1. Hf4Zr3C2N5 (Cm, #8), substitutional sulfur impurity at the carbon site (next to 3 Hf and 3 Zr), 1 of 6 replaced: r2SCAN+D3(BJ) mean density of states in a window of roughly ±0.4 eV centred on E_F 0.282 states/eV per atom
2. L12 PdCu3 (Pm-3m), Au substituting for Cu, 16.7% Au: r2SCAN meta-GGA mean density of states in a window of roughly ±0.4 eV centred on E_F 0.301 states/eV per atom
3. In12SnBi3 (P4/mmm), neutral In vacancy (site 5 of 5), 32-atom cell: r2SCAN meta-GGA (remark: doubtful) mean density of states in a window of roughly ±0.4 eV centred on E_F 0.415 states/eV per atom
4. calcium lanthanum telluride CaLa4Te5 (I4/m, #87), substitutional phosphorus impurity at the tellurium site (next to 1 Ca and 5 La), 1 of 15 replaced: HSE06 hybrid DFT mean density of states in a window of roughly ±0.4 eV centred on E_F 0.426 states/eV per atom
5. Ti-W-Al compound Ti3W3Al2 (R32, #155), substitutional tantalum impurity at the tungsten site, 1 of 12 replaced: r2SCAN meta-GGA mean density of states in a window of roughly ±0.4 eV centred on E_F 0.992 states/eV per atom
6. Ba5TaN4F2 (Amm2, #38), neutral nitrogen self-interstitial, 36 atoms per supercell: r2SCAN meta-GGA mean density of states in a window of roughly ±0.4 eV centred on E_F 0.000 states/eV per atom
7. lanthanum nickel nitride La2NiN2 (I4/mmm, #139): HSE06 hybrid DFT (remark: doubtful: the average over energy may be far from the value at the Fermi level itself, and can even change the other way) mean density of states in a window of roughly ±0.4 eV centred on E_F 0.166 states/eV per atom
8. Y3Pd2Al7 (R-3m): HSE06 hybrid DFT mean density of states in a window of roughly ±0.4 eV centred on E_F 0.387 states/eV per atom, G_VRH 65.55 GPa, aggregate Young's modulus Y (VRH) 160.6 GPa, second-order elastic constant C11 178.4 GPa, second-order elastic constant C12 48.61 GPa, second-order elastic constant C13 55.88 GPa
9. Nb-Ni-Al compound Nb2NiAl3 (P63/mmc, #194), neutral aluminum vacancy, 36 atoms per supercell: BEEF-vdW mean density of states in a window of roughly ±0.4 eV centred on E_F 0.632 states/eV per atom
10. Sc8Rh4Co2NiPd (P2/m, #10): r2SCAN meta-GGA mean density of states in a window of roughly ±0.4 eV centred on E_F 0.556 states/eV per atom, energy relative to the composition-weighted average of Sc4Rh2CoPd and Sc4Rh2CoNi in their R-3m forms 0.093 meV per atom
11. Ti-Cu-Al compound TiCuAl5 (R3m, #160), neutral copper on the aluminum site (site 1 of 5), 28 atoms per supercell: DFT-LDA mean density of states in a window of roughly ±0.4 eV centred on E_F 0.555 states/eV per atom
12. TaCo6Al5 (Cmmm): DFT (PBEsol) mean density of states in a window of roughly ±0.4 eV centred on E_F 0.566 states/eV per atom, spin polarisation in the vicinity of the Fermi level 21.60 %, G_VRH 95.78 GPa, aggregate Young's modulus Y (VRH) 247.4 GPa, maximum local spin moment 0.427 Bohr magnetons, ν_H 0.291